Calculated properties

monoclinic Ca2Sn3O8 [C2/m] / HSE06 / theoretical band gap: 4.3 eV
tetragonal YScTe [P4/nmm] / HSE06 / theoretical band gap: 0.0 eV
monoclinic VBr2·2H2O [C2/m] / HSE06 / theoretical band gap: 3.9 eV
rhombohedral CrZrSe3 [R-3] / r2SCAN / theoretical band gap: 0.0 eV
tetragonal VPd12Sn3 [P4/mmm] / r2SCAN / theoretical band gap: 0.0 eV
tetragonal Ca2Ir3PtGa4 [P-4m2] / r2SCAN / theoretical band gap: 0.0 eV
orthorhombic Ca2MgAs2 [Cmc2_1] / GW (G₀W₀@r2SCAN) / theoretical band gap: 2.5 eV
monoclinic K2LiPO4 [C2/m] / HSE06 / theoretical band gap: 6.8 eV
orthorhombic TlRhNpSe3 [Cmcm] / HSE06 / theoretical band gap: 0.0 eV
triclinic K2MgMo2O8·2H2O [P-1] / HSE06 / theoretical band gap: 5.9 eV
tetragonal YPt3Sn [I4mm] / r2SCAN / theoretical band gap: 0.0 eV
monoclinic BaAuSbSe3 [P2_1/m] / HSE06 / theoretical band gap: 1.0 eV